First-principles data

PBEsol ΔSCF on r2SCAN+rVV10 geometries predicts that an O atom (in C9H21O3Ti; bonded to C and Ti; one of 3 alike) of the adsorbed product of the step O-SiMe3* + Ti(OiPr)4 → O-Ti(OiPr)3* + SiMe3(OiPr) (earlier: SiMe3(NMe2) binds at O-H and loses NMe2 as HNMe2) on silanol-terminated SiO2 (α-cristobalite, (101) face) with 4.9 single ≡Si–OH sites per nm² (adsorption density 0.61 nm⁻²) (remark: its lab check passed, but had no case like this; the product may have lower forms) has an E_B(O 1s) (adsorbate-free surface E_vac = 0, calibrated to one experimental line) of 537.18 eV and a binding energy offset of the oxygen 1s photoemission peak from the substrate's own peak of -0.76 eV. ωB97M-V/C-PCM//B3LYP-D4 predicts that the aqueous oxidation of the Ge-Ge bond of GeH(OH)2-GeH3 (a cluster model of germanium) by H2O2 with HF (3 further explicit waters, etchant at 1 mol/L, its parts already together, multistep oxidation) (remark: this method missed its lab check; the change with temperature is unreliable; ωB97M-V's barriers for Ge and SiGe are far above those from measured etch rates) has a log10 of the per-bond transition state theory rate in s⁻¹ at 80 °C with 1 M preformed etchant complex of -6.1. r2SCAN+rVV10 gives the reaction Ga(C2H5)3(g) → Ga(C2H5)2* + C2H5* (dissociative adsorption; Ga(C2H5)2 goes to the P atom and C2H5 to the Ga atom) at the two atoms of one dimer (bare Ga and bare P) on (2×4) mixed-dimer phase of the bare GaP(001) surface (lateral cell area of 2.36 nm²) (remark: this method missed its lab check on barriers) an activation energy from the adsorbed state of 0.45 eV, a ΔE‡ measured from the infinitely separated reactants of -0.71 eV, an energy barrier of the reverse step of 0.90 eV and an overall barrier height, largest energy difference between any state and a later, higher one of 0.45 eV. TASK on r2SCAN geometries predicts that Ge:Zn (Fd-3m, 3.12 at.% substitutional, N_Zn = 1.4×10²¹ cm⁻³) (periodic charge-neutral doping, pristine r2SCAN lattice constants, SOC not included, using the L-valley conduction band edge) (remark: the same calculation in HSE06 missed its lab check) has an upward shift of the absorption onset energy (pristine host, same hole density, uniform neutralising background) of 1.373 eV, a m*_opt (undoped host + jellium, same hole concentration) of 0.345 mₑ and a bare plasma frequency ω_p of the pristine host at equal hole density in a uniform neutralising background of 3.31 eV. ωB97M-V/SMD//B3LYP-D4 predicts that the aqueous cleavage of the Si-C bond of Si(OH)3-CH3 (a cluster model of a low-k organosilicate) by acid hydrolysis with H3O⁺ (4 further explicit waters, etchant at 1 mol/L, dissociative path) (remark: this method missed its lab check; probably too high, as the hydronium must stay beside the bond) has an electronic energy of the pre-reaction complex with respect to the separated reactants of -43.0 kJ mol⁻¹, an electronic energy of the first intermediate relative to the separated reactants (with the bond broken and nothing in its place) of 89.5 kJ/mol, a ΔE(TS2, H transfer) relative to separated reactants of 91.3 kJ mol⁻¹, an electronic energy of the second intermediate relative to the separated reactants (with the bond broken and nothing in its place) of 90.6 kJ/mol and a ΔE_el(separated reactants → product complex) of -115.5 kJ mol⁻¹. rev-vdW-DF2 gives an ordered monolayer of the carboxylic acid C19H38O2 (R-COOH → RCOO* + ½ H2, R = octadecyl) on pristine Nb(110) (packing density 5.21 molecules/nm², 2 per supercell) (remark: this kind of calculation missed its lab check; such tilts were far too large; a carboxylate has bent over, and binds through its carbon too) an average angle between the molecular tails and the surface normal of 31.5 deg. GGA-PBEsol predicts that polar Pca2₁ Hf0.5Zr0.5O2 containing Sr on 3.12% of cation sites together with compensating O-site vacancies on 1.56% of O sites ((001) layer under equibiaxial strain of -3%, one Zr16Hf15SrO63 special quasi-random cell, domain-wall-free polarization reversal through the tetragonal phase) (remark: the same calculation in r2SCAN+rVV10 missed its lab check; real films switch at far lower fields) has a homogeneous-switching coercive field from the path's steepest slope, forward of 11.0 MV/cm and an E_c,int from the path's maximum slope, backward direction of 6.0 MV/cm. r²SCAN gives a Cl_C-Be_Si pair in 4H-silicon carbide in P63mc (on a hexagonal C lattice site and a quasi-cubic Si lattice site, total spin moment 1 μB in the 0 charge state and 0 μB in the -1 charge state) (remark: depends on the cell's size; such values missed their lab check) a FWHM at 0 K of the luminescence from hole capture by a centre of charge -1 of 0.47 eV. r2SCAN+rVV10 predicts that the band of the Si-H stretch of SiH2 bonded to C and Si (2 modes per cell) at the reacting site after the step SiH3CH3(g) → SiH2CH3* + H* (at the two atoms of one dimer (bare Si and bare Si)) on 2×1 reconstruction of clean Si0.25Ge0.75(001) (A_cell = 2.5 nm²) (remark: the product may have lower forms) has an avg. bond length (stretching bonds) of 1.489 angstrom and a bond-projected interatomic force constant in Cartesian coordinates of 16.1 eV/Å². r2SCAN+rVV10 gives a surface Al atom (bonded to 6 Al, and to Cl of the adsorbate; 0.3 Å above the adsorbate-free surface's top heavy atom) beside the adsorbed product of the step SiCl4 → SiCl3* + Cl* on pristine Al(111) (adsorption density 0.91 nm⁻²) (remark: the product may have lower forms) a shortest Al-Al bond distance of 2.84 angstrom, a longest Al-Al bond distance of 2.86 angstrom and an Al–Cl bond length to the adsorbate of 2.18 angstrom. optB86b-vdW predicts that a bilayer of GaSe-type Ga2SSe (Se-Ga-Ga-S from the bottom) on GaSe in AbbA AccA stacking (stacking order: bottom → top, anions: uppercase, in-plane lattices: strained to match) (remark: not checked against measurements) has an electrostatic potential jump from the vacuum below to the vacuum above of -264.7 mV. r2SCAN+rVV10 predicts that a shorted capacitor of wurtzite Al0.67Sc0.33N (0001) between Pt(111) electrodes (8 cation planes thick, ordered alloy with zigzag chains of the rarer cation, fcc Pt strained to fit the film, single domain, with In in place of all the outermost cations at its top interface, polarized toward the top interface, at the interface that the polarization points toward) (remark: not checked against measurements) has a number of contacts per unit area between film In and electrode Pt atoms of 25.3 per nm², a min. contact length (film In to electrode Pt) of 2.70 angstrom and an avg. contact length, film In to electrode Pt of 2.84 angstrom. PBE0-D3(BJ)/SMD//B3LYP-D4 gives neutral Ta–O bond hydrolysis in TaO(OH)2–OTaO(OH)2 (Ta2O5 cluster model) in water (no added explicit waters, c(etchant) = 1 mol dm⁻³, via hydrolysis) (remark: this method missed its lab check; includes the metal's uptake of water; the metal may hold too few waters; forms with a further bridge, which can be much lower, were left out) a complexation free energy at 25 °C (reactant complex minus separated reactants) of -10.0 kJ mol⁻¹, a Gibbs energy of the activated complex for tantalum–oxygen bond rupture minus that of the isolated reactants at 25 °C of 34.3 kJ mol⁻¹ and a Gibbs energy ΔG of the post-reactive complex relative to the reactants at infinite separation (25 °C) of 13.5 kJ mol⁻¹. LAK on r2SCAN geometries gives a Zn atom (with a share of the trapped electrons; neighbours O at 1.95, 2.23 and 2.27 Å; nearest metal Ga at 2.40 Å; 1.78 Å from the defect) at an O vacancy with one H 2.7 Å away (charge -1; as H on metal; the missing O was bonded to 1 Ga and 2 Zn; the metals nearest to the vacant site are Ga at 1.4 Å, Zn at 1.8 Å, Ga at 2.9 Å, Zn at 3.4 Å and Ga at 3.7 Å) in low-density amorphous InGaZnO4 (5.53 g/cm³) (remark: such values missed their lab check; a learned potential made the glass; metals trap two of the electrons, and in HSE06 such forms are almost never as stable as charge +1) a ⁶⁷Zn NMR quadrupolar coupling parameter C_Q of -37.5 MHz and an electric-field-gradient (EFG) asymmetry η of 0.14. GGA-PBEsol gives a 5-atom iron cluster supported on monolayer HfS2 in the 1T phase (minimum-energy configuration found, non-reacted with the surface) (remark: the same calculation in r2SCAN+rVV10 missed its lab check; rests on an intact structure that is metastable against reacting with the surface; a cluster reacted with the surface in this method; the flat form isn't level) a dissociation energy into adsorbed 3-atom and 2-atom clusters of -0.06 eV. HSE predicts that C on N's site next to interstitial H in beta-Si3N4 in P63/m (on the N site with 3 Si neighbours at a mean 1.74 Å, net spin 1 μB at charge -1 and 0 μB at charge -2, in a metastable form at charge -1) (remark: one charge is never the lowest (negative U); the pair isn't bound at some charges; one vibration describes it poorly; such values missed their lab check) has a dimensionless Huang–Rhys coupling constant S for the defect relaxing in charge state -1 from its charge -2 geometry of 8.5, a ħω_eff, charge state q = -1, along the -1/-2 configuration coordinate of 191 meV, a dimensionless Huang–Rhys coupling constant S for the defect relaxing in charge state -2 from its charge -1 geometry of 21, a ħω_eff, charge state q = -2, along the -1/-2 configuration coordinate of 152 meV and a FWHM at 0 K of the luminescence from hole capture by a centre of charge -2 of 0.56 eV. HSE06 on r2SCAN geometries predicts that a Ga atom (bonded to 5 O; 3.92 Å from the defect) at an O vacancy (charge +2; the missing O was bonded to 2 In and 1 Ga; nearest metals In at 2.3 Å, Ga at 2.3 Å, In at 2.4 Å, Ga at 3.2 Å and In at 3.4 Å) in In-Ga-O in the amorphous phase (In:Ga at. ratio 3:1) (remark: such values missed their lab check; a learned potential made the glass; includes a lasting rearrangement of the glass; the sign means little, as η is near 1) has a quadrupole interaction constant C_Q of the ⁷¹Ga nucleus of 10.6 MHz. LAK on r2SCAN geometries gives a Zn atom (bonded to 4 O; 3.81 Å from the defect) at an O vacancy holding one H (charge +1; as H on metal; the missing O was bonded to 2 In and 1 Zn; nearest metals Zn at 2.0 Å, In at 2.1 Å, In at 2.5 Å, Zn at 2.8 Å and Zn at 3.2 Å) in In-Zn-O in the amorphous phase (In:Zn at. ratio 1:5) (remark: such values missed their lab check; a learned potential made the glass; the sign means little, as η is near 1) a ⁶⁷Zn NMR quadrupolar coupling parameter C_Q of -25.0 MHz. binary-encounter-Bethe (BEB) theory on G0W0 levels//ωB97X-D3(BJ) gives gaseous AsHBr2 (name: dibromoarsine) (remark: not checked against measurements) an electron-impact TICS at 100 eV of 12.0 Å², an electron-impact TICS at 200 eV of 8.82 Å², an electron-impact TICS at 500 eV of 4.87 Å² and an electron-impact TICS at 1000 eV of 2.87 Å². r2SCAN-D4//ωB97X-D3(BJ) predicts that the gas-phase dissociative ionization e⁻ + PtCl2(PMe3) → PtCl(PMe3) + Cl⁺ + 2 e⁻ (remark: not checked against measurements; includes a large, rough spin-orbit shift) has a thermodynamic threshold energy at 0 K of 16.72 eV. r²SCAN gives Ca migration by the vacancy mechanism in HfN in Fm-3m (on Hf's site, paired with a vacancy of Hf) (remark: not checked against measurements) a vacancy–solute binding energy, positive for attraction of 0.02 eV. LAK on r2SCAN geometries gives Ge-doped GaSb (F-43m, 2.7×10²⁰ cm⁻³, 1.56% of Ga sites substituted) (periodically repeated neutral impurity, at the pure host's r2SCAN+rVV10 lattice constants, SOC not included) (remark: not checked against measurements) a conduction band energy at the L point with respect to the CBM in the pristine host of 0.129 eV and a Δ-valley energy at 0.81 Γ–X relative to the CBM (undoped) of 0.464 eV. ωB97M-V//r2SCAN+rVV10 gives the ligand transfer F* + AlH(CH3)2 → H* + AlF(CH3)2, which hands H to the added Al atom (originally bonded to 5 F) on α-AlF3(01-12) with one added AlF3 unit (1.92 nm² cell) (remark: not checked against measurements) a lowest bound-state energy found, referenced to the separated reactants of -3.05 eV and an E(separated products) − E(most strongly bound state found) of 2.81 eV. r2SCAN+rVV10 predicts that a wurtzite Al0.67Sc0.33N(0001) thin-film capacitor with its top and bottom Mo(110) electrodes shorted together (8 cation planes thick, ordered alloy with zigzag chains of the rarer cation, bcc Mo strained to fit the film, abrupt single-domain model, with Hf in place of all the outermost cations at its top interface, polarized away from the top interface) (remark: the same calculation in HSE06 missed its lab check) has an n-type SBH (polarization away from the interface) of 0.94 eV, an electron barrier height for polarization directed toward the interface of 1.42 eV, a depth of the valence-band maximum below the electrode Fermi level (P away from the interface) of 2.37 eV and a depth of the valence-band maximum below the electrode Fermi level (P toward the interface) of 1.89 eV. r²SCAN predicts that a V_Al-Ca_Al pair in aluminum nitride (AlN) (total magnetic moment 0 μB for q = 0 and 1 μB for q = -1) (remark: the spin is unsure) has a generalised configuration coordinate offset ΔQ between the 0 and -1 charge states of 1.58 amu^½ Å and a maximum ionic displacement between the 0 and -1 charge states of 0.14 angstrom. r²SCAN predicts that Co at the fcc Ir Σ9 (114)[1-10] symmetric tilt GB (lowest-energy site, one solute atom per 1.25 nm²) has a solute-to-nearest-Ir distance for the Co solute of 2.56 angstrom, a q_Bader of the Co solute of 0.55 e, a Hirshfeld magnetic moment of the Co solute of 1.83 μ_B and a Voronoi volume of the Co solute of 13.8 Å^3. r2SCAN-D4/SMD//B3LYP-D4 gives the reaction of HF and H3O⁺ in water with Si(SiH3)(OH)2-H that breaks its Si-H bond (a cluster representing silicon) (3 additional explicit water molecules, 1 M preassociated etchant, associative pathway) (remark: this method missed its lab check; the change with temperature is unreliable) a log10 of the per-bond transition state theory rate in s⁻¹ at 80 °C with 1 M preformed etchant complex of 4.1. r²SCAN predicts that an O atom (bonded to 2 In and 1 Zn at 1.92 to 2.14 Å) in a-In–Ga–Zn–O with cation ratio In:Ga:Zn = 2:1:2 (quenched sample no. 6, free of defects) (remark: such values missed their lab check; a learned potential made the glass) has a ¹⁷O QCC (C_Q) of 4.50 MHz and an electric-field-gradient (EFG) asymmetry η of 0.33. PBEsol on HSE06 geometries predicts that a Zr_La-F_O pair in hexagonal lanthanum oxide (charge +1, spin 1/2, on the O site with 6 La at a mean 2.73 Å, about C1 symmetry, nucleus: La with 7 O at 2.31 to 2.80 Å, 3.73 Å from the atom with the most spin) has a Voronoi atomic spin population ρ of 0.013 electrons. rev-vdW-DF2//r2SCAN+rVV10 predicts that the reaction 1/2 Cl2(g) → Cl(surface) on Cl-adsorbed Pd(111) (θ = 15.3 Cl/nm², initially adsorbate-free surface) (A = 0.79 nm² per surface cell) (remark: r2SCAN+rVV10 missed its lab check; a rebuilt layer, which a real surface needn't reach; its electronic state is in doubt; r2SCAN+rVV10's magnetism here may be an artefact) has a coverage-averaged reaction energy, 0 → this coverage of -1.09 eV and an average reaction energy from 11.5 per nm² to this coverage of -0.58 eV. binary-encounter-Bethe (BEB) theory on Hartree-Fock orbitals with an ωB97M-V threshold predicts that gaseous RuCl(NH2) (name: amidochlororuthenium) (remark: not checked against measurements; its ionization threshold is unsure) has an electron-impact ionization rate constant (Maxwellian EEDF, T_e = 2 eV) of 3e-16 m³/s and an electron-impact ionization rate constant (Maxwellian EEDF, T_e = 3 eV) of 2.4e-15 m³/s. r2SCAN on HSE06 geometries gives an O_As-Ga_As pair in gallium arsenide (GaAs) (charge 0, spin 1/2, about C1 symmetry, nucleus: Ga with 1 Ga at 2.37 Å and 3 As at 2.46 to 2.48 Å, 2.37 Å from the atom with the most spin) a Voronoi atomic spin population ρ of 0.002 electrons.